Computed values

An In atom (bonded to 5 O; 3.37 Å from the defect) at an O vacancy (charge +2; the missing O was bonded to 2 In and 1 Ga; nearest metals Ga at 2.1 Å, In at 2.3 Å, In at 2.4 Å, In at 3.4 Å and In at 3.6 Å) in indium gallium oxide (amorphous, 2 In per 1 Ga) was studied in LAK on r2SCAN geometries (remark: such values missed their lab check, which had only other elements; a learned potential made the glass), where its C_Q(¹¹⁵In) equals 269 MHz.
Within LAK on r2SCAN geometries, an In atom (bonded to 6 O at 2.14 to 2.43 Å) in amorphous indium gallium zinc oxide with an atomic ratio of In:Ga:Zn = 2:3:1 (defect-free, quenched sample 5) (remark: such values missed their lab check, which had only other elements; a learned potential made the glass) is found to have a C_Q(¹¹⁵In) of 213 MHz.
An In atom (bonded to 6 O at 2.17 to 2.29 Å) in indium zinc oxide (amorphous, 1 In per 5 Zn) (defect-free, quenched sample 4) was studied in LAK on r2SCAN geometries (remark: such values missed their lab check, which had only other elements; a learned potential made the glass), where its C_Q(¹¹⁵In) equals 117 MHz.
Within HSE06 on r2SCAN geometries, an In atom (bonded to 5 O; to 6 O without the defect; 3.59 Å from the defect) at interstitial H (charge -1; as H on metal; nearest metals In at 1.9 Å, In at 2.0 Å, Zn at 2.5 Å, In at 3.0 Å and In at 3.6 Å) in amorphous indium gallium zinc oxide with an atomic ratio of In:Ga:Zn = 10:1:1 (remark: such values missed their lab check, which had only other elements; a learned potential made the glass; usually not the lowest form at this charge) is found to have a C_Q(¹¹⁵In) of -284 MHz.
Within r²SCAN, an In atom (bonded to 6 O; 3.84 Å from the defect) at an O vacancy holding one H (charge -1; as H on metal; the missing O was bonded to 2 Ga and 1 Zn; nearest metals Ga at 1.5 Å, Ga at 1.5 Å, Zn at 2.0 Å, Zn at 3.8 Å and In at 3.8 Å) in InGaZnO$_{4}$ (amorphous) (remark: such values missed their lab check, which had only other elements; a learned potential made the glass; metals trap two of the electrons, and in HSE06 such forms are almost never as stable as charge +1) is found to have a C_Q(¹¹⁵In) of 257 MHz and an asymmetry η$_{Q}$ of the quadrupole coupling tensor of 0.88.
Within HSE06 on r2SCAN geometries, an In atom (neighbours O at 2.11, 2.15, 2.25, 2.30 and 2.55 Å; H at 1.80 Å; nearest metal In at 3.15 Å; 1.8 Å from the defect) at an O vacancy holding one H (charge -1; as H on metal; the missing O was bonded to 4 In; nearest metals In at 1.9 Å, In at 1.9 Å, In at 2.2 Å, In at 2.7 Å and In at 3.9 Å) in amorphous In-Ga-Zn oxide (In:Ga:Zn = 4:1:1) (remark: such values missed their lab check, which had only other elements; a learned potential made the glass; it may ionize in a larger cell; metals trap two of the electrons, and in HSE06 such forms are almost never as stable as charge +1) is found to have a C_Q(¹¹⁵In) of -314 MHz and an asymmetry η$_{Q}$ of the quadrupole coupling tensor of 0.84.
An In atom (bonded to 5 O; to 6 O without the defect; 2.77 Å from the defect) at an O vacancy (charge +2; the missing O was bonded to 4 In and 1 Zn; nearest metals Zn at 2.3 Å, In at 2.4 Å, In at 2.4 Å, In at 2.5 Å and In at 2.8 Å) in amorphous In-Zn oxide (In:Zn = 2:1) was studied in r²SCAN (remark: such values missed their lab check, which had only other elements; a learned potential made the glass; includes a lasting rearrangement of the glass), where its C_Q(¹¹⁵In) equals 261 MHz and its asymmetry η$_{Q}$ of the quadrupole coupling tensor equals 0.39.
Within LAK on r2SCAN geometries, an In atom (bonded to 5 O and 1 H; to 6 O without the defect; 2.02 Å from the defect) at an O vacancy holding one H (charge +1; as H on metal; the missing O was bonded to 1 In, 2 Ga and 1 Zn; nearest metals Ga at 1.9 Å, In at 2.4 Å, Zn at 2.5 Å, Ga at 2.6 Å and Ga at 3.5 Å) in amorphous In-Ga-Zn oxide (In:Ga:Zn = 3:2:1) (remark: such values missed their lab check, which had only other elements; a learned potential made the glass) is found to have a C_Q(¹¹⁵In) of 249 MHz.